First-principles data

Within DFT (r2SCAN), Y3Ir4Ge13 (Pm-3n) is found to have an EFG V<sub>zz</sub> (Ir) of 5.92 ×10²¹ V/m², an electric field gradient asymmetry η at the iridium nucleus of 0.00, a modulus of the iridium nuclear quadrupole coupling e²Qq/h of 117 MHz and a position of the highest-frequency peak in the iridium NQR spectrum of 58.4 MHz.
D03 Co<sub>3</sub>Fe was studied in DFT (r2SCAN), where its lowest plasmon energy equals 15.49 eV and its −ε′/ε″ (633 nm) equals 0.12.